First-principles data

Q: What does r2SCAN meta-GGA give for an O atom (bonded to 1 In and 3 Zn; to 1 In and 2 Zn without the defect; 2.76 Å from the defect) at interstitial H (charge -1; as a hydroxyl; nearest metals Zn at 2.4 Å, Zn at 2.4 Å, Zn at 2.5 Å, Ga at 2.8 Å and In at 3.0 Å) in amorphous mixed oxide of indium, gallium and zinc in the atomic proportions 1:1:2 (remark: such values missed their lab check; a learned potential made the glass; it may ionize in a larger cell; metals trap two of the electrons, and in HSE06 such forms are almost never as stable as charge +1)?
A: The oxygen-17 quadrupolar coupling C_Q is 4.04 MHz and the EFG asymmetry parameter η is 0.35.

Q: What does HSE06 + one-dimensional multiphonon theory give for Te on O's site in β-Ga2O3 (space group C2/m) (on the O site with 3 Ga neighbours at a mean 1.91 Å, net spin 1 μB at charge +1 and 0 μB at charge 0) (remark: one charge is never the lowest (negative U); other routes probably dominate; depends on where the coupling is taken; such values missed their lab check badly, and real capture can be far faster)?
A: The electron-capture cross section of the +1 charge state at 300 K, direct multiphonon process is 1e-17 cm², the electron-capture cross section of the +1 charge state at 150 K, direct multiphonon process is 2.9e-18 cm², the electron-capture cross section of the +1 charge state at 450 K, direct multiphonon process is 3e-17 cm², the direct multiphonon rate coefficient for electron capture at T = 300 K into the defect with initial charge q = +1 is 2.3e-10 cm³/s and the local Arrhenius activation energy of the electron-capture cross-section σn at about 300 K, trap charge +1 before capture is 0.06 eV.

Q: What does ωB97M-V//ωB97X-D3(BJ) give for the gas-phase dissociation AlMe2(vinyl)⁺ → AlMe2⁺ + C2H3 (remark: not checked against measurements)?
A: The fragmentation energy at 0 K is 1.17 eV.

Q: What does rev-vdW-DF2 give for the dissociation step SiF(a) → F(a) + Si(a) on IrSi(011) (Si-terminated, b < a < c) (remark: this method missed its lab check)?
A: The activation energy (Ea) relative to the adsorbed reactant state is 0.60 eV.

Task: estimate the r2SCAN meta-GGA result for V_Si on the Lu/Si-terminated (001) surface of CrB-type LuSi (unreconstructed surface) (remark: this method missed its lab check on pure metals' adatoms; may include the magnetism of the slab's underside; uses lower magnetic states in which it wasn't relaxed; this ideal face wouldn't be stable in equilibrium).
Answer: hopping barrier along [100] 1.32 eV, E_f + Em, diffusion ∥ [100], stoichiometric, 300 °C 2.29 eV, migration energy perpendicular to [100] 2.31 eV and activation energy for diffusion perpendicular to [100] (formation + migration), stoichiometric crystal at 300 °C 3.29 eV

Q: What does scalar-relativistic r2SCAN give for an isolated pair of neutral Fe and Sr atoms (lowest electronic state found)?
A: The energy gap between the two lowest electronic configurations found at 2.4 Å is 0.28 eV.

Q: What does transition-state theory on optB88-vdW//r2SCAN+rVV10 give for the reaction [C4H11O3Si]* + Ru(tmm)(CO)3 → [C4H11O3Si]Ru(tmm)(CO)2* + CO (Ru(tmm)(CO)3 = tricarbonyl(trimethylenemethane)ruthenium) at a full inhibitor layer of butyltrihydroxysilane (bound by Si(nBu)(OH)3 → SiC4H11O3* + ½ H2; 5.6 per nm²) on bare TiN(100) (1.78 nm² cell, gas at 10 Pa) (remark: not checked against measurements; from a constrained structure, not a true saddle; its electronic state is in doubt; the final products' energy is unknown; with estimated vibrations)?
A: The log10 of the net rate per site in s⁻¹ at 150 °C, ignoring competing reactions is -95.4, the log10 of the net rate per site in s⁻¹ at 250 °C, ignoring competing reactions is -77.6 and the log10 of the net rate per site in s⁻¹ at 350 °C, ignoring competing reactions is -65.5.

Task: estimate the RPBE//rev-vdW-DF2 result for the reaction tmm* → CH2C(CH)CH2* + H* on Si-terminated tetragonal MoSi2(112) (tmm: trimethylenemethane).
Answer: activation energy (Ea) relative to the adsorbed reactant state 1.44 eV

Q: What does optB88-vdW//rev-vdW-DF2 give for the reaction Zr(CH3NCH2)(N(CH3)2)* → Zr(N(CH3)2)* + CH3NCH2* on Si-terminated ZrSi2(021) (axes c < a < b) (remark: the same calculation in rev-vdW-DF2 missed its lab check; the saddle has no imaginary mode on a rigid slab)?
A: The activation energy (Ea) relative to the adsorbed reactant state is 1.07 eV.

Q: What does LAK on r2SCAN geometries give for a Ga atom (neighbours O at 1.81, 1.87, 1.93 and 1.98 Å; H at 1.83 Å; nearest metal In at 3.01 Å; 1.83 Å from the defect) at an O vacancy holding one H (charge +1; as H on metal; the missing O was bonded to 1 In, 1 Ga and 2 Zn; nearest metals Ga at 1.8 Å, Zn at 2.0 Å, In at 2.1 Å, Zn at 2.7 Å and Zn at 3.0 Å) in amorphous mixed oxide of indium, gallium and zinc in the atomic proportions 5:1:6 (remark: such values missed their lab check; a learned potential made the glass)?
A: The ⁷¹Ga NMR quadrupolar coupling parameter C_Q is 15.4 MHz and the EFG asymmetry parameter η is 0.77.

Q: What does PBE0-D3(BJ)/SMD//B3LYP-D4 with no outer waters give for the aqueous equilibrium [Co(H2O)6]³⁺ + F⁻ ⇌ [CoF(H2O)5]²⁺ + H2O (remark: the same calculation in ωB97M-V/SMD missed its lab check; the method's mean absolute error on like measurements is 8.8 log units)?
A: The base-10 logarithm of the binding constant K at 25 °C is 22.7.

Q: What does r2SCAN meta-GGA give for Zn replacing Si in Si2ON2 (space group Cmc21) (remark: this charge state isn't settled)?
A: The Bader charge on Zn for defect charge state q = +2 is 1.24 e and the Bader charge on Zn for defect charge state q = -2 is 1.24 e.

Q: What does PBEsol + Boltzmann transport with electron-phonon scattering give for LaPd (space group Cmcm) (axes a < c < b) (remark: the same calculation in r2SCAN missed its lab check on Hall coefficients for a constant mean free path)?
A: The low-field ordinary Hall constant at 295 K for a field applied along the a direction (positive if hole-like) is -1.49 ×10⁻¹⁰ m³/C, the ordinary Hall effect (OHE) coefficient in a weak b-axis magnetic field at 295 K (negative for electrons) is 1.38 ×10⁻¹⁰ m³/C, the weak-field ordinary Hall constant at 295 K for a c-axis field (positive if hole-like) is -0.538 ×10⁻¹⁰ m³/C, the 295 K ordinary Hall coeff. (low field, avg. over directions, − for electrons, + for holes) is -0.214 ×10⁻¹⁰ m³/C and the phonon-limited μH at 295 K (from directional averages) is 1.1 cm²/Vs.

Task: estimate the r2SCAN meta-GGA result for an In atom (neighbours O at 2.12, 2.16, 2.17, 2.20 and 2.33 Å; H at 1.90 Å; nearest metal In at 3.21 Å; 1.9 Å from the defect) at an O vacancy holding two H (charge 0; as two H on metals; the missing O was bonded to 4 In; nearest metals In at 2.0 Å, In at 2.2 Å, In at 2.3 Å, In at 2.6 Å and In at 3.7 Å) in amorphous In2O3 (a-In2O3) (remark: not checked against measurements; a learned potential made the glass; with the core hole its sign may differ).
Answer: ΔEB(In 1s, initial state) with respect to the pristine-film In average 0.30 eV and change in the atom's initial-state In 1s binding energy on introducing the defect 0.50 eV

Task: estimate the HSE06 on r2SCAN geometries result for a Zn atom (bonded to 5 O at 1.97 to 2.22 Å) in amorphous mixed oxide of indium, gallium and zinc in the atomic proportions 2:1:2 (no defects, quench #3) (remark: such values missed their lab check; a learned potential made the glass; the sign means little, as η is near 1).
Answer: C_Q (e²qQ/h) of ⁶⁷Zn -20.8 MHz

Q: What does HSE06 hybrid DFT give for interstitial H next to interstitial H in α-quartz SiO2 (space group P3221) (in its lowest form at each charge) (remark: not checked against measurements)?
A: The formation energy change ΔE_form of the defect in charge state 0 for a -1.5% hydrostatic change in cell volume is 48 meV, the formation energy change ΔE_form of the defect in charge state 0 for a +1.5% hydrostatic change in cell volume is -43 meV, the formation energy at -2% (001) biaxial strain relative to the unstrained crystal, q = 0 is 129 meV, the formation energy at +2% (001) biaxial strain relative to the unstrained crystal, q = 0 is -94 meV, the formation enthalpy change of the defect in charge state 0 with uniaxial loading along [100] to -1% strain, preferred orientation is 23 meV and the formation enthalpy change of the defect in charge state 0 with uniaxial loading along [100] to +1% strain, preferred orientation is -39 meV.

Q: What does r2SCAN+rVV10 give for the reaction H(g) + Cl* → HCl(g) (abstraction by a radical) at a surface Si atom on Cl-covered Si(001)-2×1, strained by −3.0% in its plane (2.22 nm² cell) (remark: not checked against measurements)?
A: The adsorption energy before reaction (negative if bound) is -0.06 eV, the reaction energy after desorption of the gaseous product, relative to the separated reactants is -0.39 eV, the ΔE_rxn from the separated reactants to the adsorbed products, prior to desorption is -0.59 eV and the energy cost of desorbing the gaseous product from the surface is 0.20 eV.

Q: What does HSE06 on r2SCAN+rVV10 geometries give for an anatase cell of 16 TiO2 units in which aluminum replaces 2 of the titanium atoms and 1 oxygen atom is missing (one quasi-random realization, no residual stress) (remark: the same calculation in r2SCAN+rVV10 missed its lab check; these methods wrongly put other TiO2 phases below rutile)?
A: The relative energy (rutile = 0) is -44.5 meV per formula unit.

Q: What does r2SCAN+rVV10 give for an interstitial As atom in h-BN?
A: The distance between As and its nearest neighbor N in the +3 charge state is 1.99 Å, the distance between As and its nearest neighbor N in the +2 charge state is 2.07 Å, the distance between As and its nearest neighbor N in the +1 charge state is 2.26 Å, the distance between As and its nearest neighbor N in the 0 charge state is 2.05 Å, the distance between As and its nearest neighbor N in the -1 charge state is 2.02 Å and the distance between As and its nearest neighbor B in the -2 charge state is 2.08 Å.

Q: What does rev-vdW-DF2 give for SiHOH/t-WSi2(112) (Si-terminated)?
A: The nearest-neighbour distance from adsorbate Si to surface Si is 2.30 Å, the minimum adsorbate–surface Si–W distance is 2.58 Å, the O–H bond length in the adsorbate is 0.98 Å, the O–Si bond length in the adsorbate is 1.66 Å and the Si–H bond length in the adsorbate is 1.49 Å.

Q: What does optB88-vdW//r2SCAN+rVV10 give for the reaction C6H17N2Si* + NH3 → SiMe2(NMe2)2 + NH2* at a full inhibitor layer of bis(dimethylamino)dimethylsilane (bound by SiMe2(NMe2)2 → SiC6H17N2* + ½ H2; 1.9 per nm²) on bare Ru(0001) (1.57 nm² cell) (remark: r2SCAN+rVV10 missed its lab check on layers' densities and losses; the reference surface relaxed to a lower form)?
A: The ETS − EIS, with the adsorbed state as initial state (IS) is 1.17 eV, the ΔE‡ relative to the separated reactants is 0.70 eV, the reaction energy to the adsorbed products, relative to the separated reactants is -0.38 eV, the overall energy change of reaction from isolated reactants to isolated products is 0.67 eV and the reaction energy for desorption of the gaseous product is 1.05 eV.

Task: estimate the harmonic transition-state theory on r2SCAN+rVV10//rev-vdW-DF2 result for cleavage of hydrogen from surface-bound CH3CH2CH, with CH3CH2C and H both staying adsorbed, on TaSi2(10-12) terminated by silicon (remark: the same calculation in rev-vdW-DF2 missed its lab check on barriers).
Answer: log10 of the forward rate constant in s⁻¹ at 200 °C 9.2, log10 of the forward rate constant in s⁻¹ at 300 °C 9.9, log10 of the forward rate constant in s⁻¹ at 400 °C 10.4 and log10 of the reverse rate coefficient in s⁻¹ per surface site at 300 °C, for unit coverages of the reacting species 6.6

Q: What does HSE06 hybrid DFT give for tetragonal (P42/nmc) ZrO2 with S on 3.12% of the anion sites (fully relaxed Zr32O62S2 supercell) (remark: not checked against measurements; the tetragonal cell is distorted, and is tetragonal only on average)?
A: The ⟨ε∞⟩ is 4.82.

Task: estimate the DFT (PBEsol) result for TiO2 (anatase, 8 f.u.) with La on 1 of the Ti sites and Cl on 1 of the O sites (minimum-energy arrangement among those tried, cell and ions relaxed to zero stress, Cm, a ≤ b along the undistorted anatase axes, single-domain state, fixed cell, 0 K) (remark: the same calculation in r2SCAN+rVV10 missed its lab check; the anatase cell is partly reconstructed; its symmetry isn't settled).
Answer: large-signal εr (E ∥ a, ±1 MV/cm) 35.1, dielectric polarisation induced along a by a 1 MV cm⁻¹ field 3.02 μC/cm² and energy stored per unit volume at 1 MV/cm in the a direction 1.50 J/cm³